rock-salt InSe [Fm-3m]; PBE+D3(BJ); B0 57 GPa [experimental value: bulk modulus = 51.2 GPa (rock-salt, high-pressure phase, equation of state extrapolated to zero pressure, powder XRD)]
CuPt-ordered In2AsSb [R3m], +1.5% biaxial strain in the (10-10) plane, other dimensions held; DFT-PBEsol (remark: doubtful); electronic density of states near the Fermi level (within about 0.2 eV) 0.040 states/eV per atom
Li5AgO2S [P4/mmm], -1.5% uniaxial strain along [100]; DFT (r2SCAN); computed VBM–CBM gap 2.8 eV
Al5 Co2 Mn1 Ni1 Pt1 [Pm]; DFT-PBEsol; cell parameter a 6.441 Å; b lattice parameter 2.862 Å; unit-cell parameter c 6.573 Å; theoretical density 7.698 g/cc; mean nearest-neighbour (NN) spacing 2.473 Å; β (conventional cell) 91.41 °
Zn3As2S2Cl8 [C2/m], at 4 GPa; HSE06@PBE; computed min. direct gap 3.549 eV
Co1 Mn3 Ni8 [Pmmm]; DFT-PBEsol; volume 11 Å3/atom
C1 Cd2 Mn6 N1 [P4/mmm]; PW91; electronic density of states near the Fermi level (within about 0.2 eV) 0.737 states/eV per atom; spin polarization near EF -21.86 %; maximum spin magnetic moment on a single atom 3.031 Bohr magnetons
O1 Sb1 [Pm3̄m]; DFT-PBEsol; electronic density of states near the Fermi level (within about 0.2 eV) 0.231 states/eV per atom
Cd5 S1 Se5 Zn1 [Pm], uniaxial strain ∥ [010]: +1.2%; RPBE; total energy per atom referenced to zero strain 0.539 meV per atom; σ (uniaxial, tension positive) 0.494 GPa
rock-salt potassium bromide [Fm3̄m]; DFT-PBE; electron effective mass 0.39 mₑ [experimental value: electron mass = 0.7 m_e (polaron mass, low temperature, cyclotron resonance)]
Hg1 Mg1 S8 Zn6 [P3m1]; DFT-PBEsol; heat of formation -0.8 eV per atom
TiVSi4 [Amm2], +1.2% biaxial strain in the (001) plane; PET-MAD-S 1.6 (machine-learned potential); volume 14 Å3/atom
Hf1 Mo1 S4 Se4 W2, nanosheet; SCAN; electronic density of states near the Fermi level (within about 0.2 eV) 0.379 states/eV per atom
Mn4 Ni5 Pt1 [P4/mmm]; PET-OMat-S (machine-learned potential); softest optical mode frequency at q = 0 (negative if unstable) 68.75 1/cm
antiperovskite Sr3PbO [Pm-3m]; PBE+D3(BJ); heat of formation -1.5 eV per atom
Al5 In1 Y2 [I4/mmm]; DFT-PBEsol (remark: doubtful: it includes the strain energy of another functional's geometry); heat of formation -0.4 eV per atom